## C14H12CoN2O10 [P-1]
r²SCAN+rVV10 shifted to the HSE06 gap results
static refractive index n(0): 1.76
ion-clamped dielectric constant: 3.09
index of refraction at 589 nm: 1.81
long-wavelength Δn: 0.439
birefringence (λ = 589 nm): 0.499
νd: 15

## triclinic C16H17NO2 [#2]
r²SCAN+rVV10 shifted to the HSE06 gap results
static refractive index n(0): 1.79
ion-clamped dielectric constant: 3.19
index of refraction at 589 nm: 1.84
long-wavelength Δn: 0.378
birefringence (λ = 589 nm): 0.450
νd: 18

## trigonal SrIrTeO6 [#163]
r²SCAN shifted to the HSE06 gap results
static refractive index n(0): 2.16
ion-clamped dielectric constant: 4.68
index of refraction at 589 nm: 2.02
long-wavelength Δn: 0.391
birefringence (λ = 589 nm): 0.418
photon energy hν at the 1 per micron onset of direct absorption: 1.81 eV

## cubic PtSnSe [#198]
r²SCAN shifted to the HSE06 gap results
static refractive index n(0): 4.50
ion-clamped dielectric constant: 20.3
index of refraction at 589 nm: 4.71
photon energy hν at the 1 per micron onset of direct absorption: 1.10 eV
theoretical absorption onset relative to the band gap: 0.33 eV
photon energy hν at the 10 per micron onset of direct absorption: 1.39 eV